Simulation summary

formula & space group & theory & result \\
\hline
tetragonal CaMg8Ga4 & #139 & r2SCAN+rVV10 & elongation of the equilibrium shape 1; flatness of the equilibrium shape 1.054; share of the equilibrium shape on its main form of face 25 %; mean surface energy of the equilibrium shape 0.86 J/m²; formation energy of a 5 nm particle -0.031 eV per atom; sphericity of the equilibrium shape 0.97 \\
ullmannite-type PdSbS & - & r2SCAN+rVV10 & elongation of the equilibrium shape 1; flatness of the equilibrium shape 1; mean surface energy of the equilibrium shape 0.733 J/m²; formation energy of a 5 nm particle -0.333 eV per atom \\